First-principles data

Within PBEsol ΔSCF on r2SCAN geometries, the Sb–C complex (Sb_Ge–C_Ge) in diamond-cubic germanium (at the measured lattice, charge +1, atom: Sb with 1 C at 2.27 Å and 3 Ge at 2.67 Å, part of the defect) (remark: such values missed their lab check, which had only other elements; one k-point can split like atoms by about 0.3 eV; less sure, as charge may have moved towards the hole) is found to have a Sb 3d core-level binding energy shift relative to substitutional Sb on the Ge site in charge state +1 of 0.25 eV.
A Sb-for-Y substitution in cubic yttrium(III) oxide (Ia-3, cubic) (charge 0, on the Y site with 6 O at 2.28 Å, atom: Sb with 6 O at 2.14 to 2.52 Å, part of the defect) was studied in PBEsol ΔSCF on r2SCAN geometries (remark: such values missed their lab check, which had only other elements), where its Sb 3d core-level binding energy shift relative to substitutional Sb on the Y site in charge state +2 equals -1.35 eV.